* wurtzite MgTe (P63mc), (10-10) surface plane, atoms: as cut, against: CdTe: band alignment (HSE06, as a correction to r2SCAN+rVV10) barrier for electrons from CdTe by HSE06 2.05 eV, barrier for holes from CdTe by HSE06 -0.27 eV, limiting barrier from CdTe by HSE06 -0.27 eV